Calculated properties

amorphous GaZnO_x (Ga/Zn = 2/1), O atom (neighbours Ga at 1.83 Å (which has 3 O), Ga at 1.98 Å (5 O), Ga at 2.07 Å (5 O); 2.87 Å from the defect) at an O vacancy (charge 0; the missing O was bonded to 2 Ga and 1 Zn; nearest metals Ga at 1.5 Å, Ga at 1.6 Å, Zn at 1.6 Å, Zn at 3.7 Å and Ga at 3.8 Å), broadening = 1 eV, energy calibrated to expt. ZnO peak
functional: r2SCAN with half a core hole
remark: not checked against measurements; a learned potential made the glass
σ_peak (O K-edge absorption, 1st of 2 peaks): 0.85 Mb
O K-edge absorption cross section at the 2nd of 2 peaks: 1.24 Mb

AlSc (space group Pm-3m, No. 221), freestanding [111]-oriented nanowire, 1 nm in diameter,, 24 atoms/cell, cell formula Al12Sc12
functional: PBEsol on rescaled r2SCAN geometries
remark: partly reconstructed from the ideal cut
highest atom-resolved magnetic moment: 0.24 μ_B
lowest signed atom-resolved magnetic moment (positive along the largest moment): -0.05 μ_B
signed sum of atomic magnetic moments in the 24-atom cell: 0.82 μ_B

Si3H8* → SiH3SiH2SiH2* + H* step on Si-terminated t-WSi2(112) at a N(CH3)2 precoverage of 4.0 nm⁻², slab cell with a surface area of 1.24 nm²
functional: harmonic transition-state theory on RPBE//rev-vdW-DF2
remark: the reactant is unbound in this method, so this means little
log10 k_f(200 °C) in s⁻¹: -2.9
log10 k_f(300 °C) in s⁻¹: -0.4
log10 k_f(400 °C) in s⁻¹: 1.4

cleavage of CH3OH* into CH2OH* + H* on a D0₂₃ ZrAl3(110) slab terminated by Al
functional: rev-vdW-DF2
remark: not checked against measurements
energy change of the surface reaction, each species adsorbed on its own: -0.09 eV

α-quartz GeO2 (space group P3121, No. 152), Ru atom occupying a Ge lattice site
functional: hybrid DFT (HSE06)
remark: less sure for a partly filled d or f shell; a charge may not be stable; the host's gap may be too narrow
(-/2-) double acceptor level below the conduction band: 0.03 eV

aluminum on the gallium site near the interface of a-Al2O3 on a-InGaZnO4, 0.3 Å into the amorphous InGaZnO4 from interface 2, at a site bonded to 5 O, Fermi level at the VBM of amorphous InGaZnO4, against fcc Al and α-Ga
functional: hybrid DFT (HSE06)
remark: one site in one model; a hybrid's energy for a metal is a doubtful reference; not checked against measurements
ΔH_f (q = +1): -4.06 eV
ΔH_f (q = 0): -2.71 eV

amorphous multicomponent oxide with In, Ga and Zn cations in a mole ratio of 2:1:3, O atom (bonded to 1 In and 3 Zn; 3.32 Å from the defect) at an O vacancy (charge 0; the missing O was bonded to 2 In and 1 Zn; nearest metals In at 1.7 Å, In at 2.2 Å, Zn at 2.4 Å, In at 3.0 Å and In at 3.1 Å)
functional: DFT (r2SCAN)
remark: such values missed their lab check; a learned potential made the glass
¹⁷O QCC (C_Q): -1.75 MHz
asymmetry parameter η of the electric field gradient tensor: 0.44

amorphous multicomponent oxide with In, Ga and Zn cations in a mole ratio of 2:3:1, In atom (with a share of the trapped electrons; neighbours O at 2.11, 2.18 and 2.21 Å; nearest metal Ga at 2.63 Å; 3.56 Å from the defect) at interstitial H (charge -1; as a hydroxyl; nearest metals Zn at 2.3 Å, Zn at 2.4 Å, Ga at 2.5 Å, Ga at 2.6 Å and Zn at 2.7 Å)
functional: LAK ΔSCF on r2SCAN geometries
remark: not checked against measurements; a learned potential made the glass; metals trap two of the electrons, and in HSE06 such forms are almost never as stable as charge +1; without the cell's charged background, about 0.2 eV higher per unit of positive charge
XPS chemical shift ΔE_b of the In 3d level relative to its mean in the defect-free film: -0.32 eV